- amorphous InGaZnO4 of low density (4.75 g/cm³), In atom (bonded to 5 O at 2.00 to 2.27 Å), defect-free, quenched sample 5: r2SCAN with semicore states (remark: such values missed their lab check, which had only other elements; a learned potential made the glass) ¹¹⁵In C_Q -341 MHz
- non-crystalline In–Ga–Zn oxide with [In]:[Ga]:[Zn] = 2:1:1, In atom (bonded to 6 O; 3.91 Å from the defect) at interstitial H (charge -1; as a hydroxyl; nearest metals Ga at 2.4 Å, Ga at 2.7 Å, In at 2.7 Å, Ga at 2.8 Å and Ga at 3.1 Å): DFT (r2SCAN) (remark: such values missed their lab check, which had only other elements; a learned potential made the glass; the structure isn't a minimum in HSE06; it may ionize in a larger cell; metals trap two of the electrons, and in HSE06 such forms are almost never as stable as charge +1) ¹¹⁵In C_Q -159 MHz, quadrupolar asymmetry parameter η$_{Q}$ 0.73